| Compound | System | Theory | Shortest bond from adsorbate C to surface Rh [Å] | Shortest bond from adsorbate I to surface Rh [Å] | C-H bond length within the adsorbate [Å] | C-C bond length within the adsorbate [Å] | C-I bond length within the adsorbate [Å] |
|---|---|---|---|---|---|---|---|
| CH2CH2I adsorbed on Rh(111) precovered with 9.9 CO per nm² | 1.01 nm² cell | rev-vdW-DF2 | 2.19 | 2.70 | 1.09 | 1.47 | 2.26 |